First-principles data

With r²SCAN+rVV10, we obtain for GdErH₂Br₄ [P-6m2, no. 187] a Gd 5d electron count per atom (filled states) of 1.9, a Gd 4f electron count per atom (filled states) of 7.1, a centroid of the occupied Gd 4f PDOS (E_VBM = 0) of -3.74 eV, an Er 5d electron count per atom (filled states) of 1.9, a H 1s electron count per atom (filled states) of 1.2 and a centroid of the occupied H 1s PDOS (E_VBM = 0) of -2.31 eV.